r2SCAN+D4 predicts that HgIF in Cmc21 has an average volume per atom of 28 Å3/atom.
r2SCAN gives Hg1 Pb1 Sr1 in P63/mmc a ρ of 8.55 g cm⁻³, a ΔE vs. competing phases of 46 meV per atom, a cohesive energy (E_coh) of 2.24 eV per atom and a density of states at the Fermi energy of 0.14 per eV per atom.
r2SCAN predicts that H2 Pd1 Sr1 in P42/mmc has a ρ of 5.95 g cm⁻³, a cohesive energy (E_coh) of 3.21 eV per atom and a density of states at the Fermi energy of 0.214 per eV per atom.
r2SCAN predicts that ordered K2.5Li2.5Sb in P-3m1 has a line resistivity at 8 nm linewidth and 300 K (square cross-section, r2SCAN) of 31.3 μΩ-cm.